Computed values

formula & space group & case & functional & largest spin moment on one atom [μB] \\
\hline
F7 Na2 Ni1 Sc1 & #74 & - & DFT (r2SCAN) & 1.760 \\
Ni21Sn2P6 & Fm-3m & - & DFT-PBE & 0.000 \\
Nb2 O8 Ti1 V1 & #8 & -1.6% (001) biaxial strain & hybrid DFT (HSE06) & 1.395 \\
Cu1 F11 Fe1 Zr2 & #12 & - & DFT (r2SCAN) & 3.730 \\